First-principles data

crystal, space group, case, theory, atomic volume [Å^3/atom]
ordered In0.2Ga0.4Al0.4As, "Cm, #8", +2% uniaxial deformation along [010], GGA-PBEsol, 24.6
GeSnAs2, R3m, -, PET-OMat-S+D3(BJ) (machine-learned potential), 29.5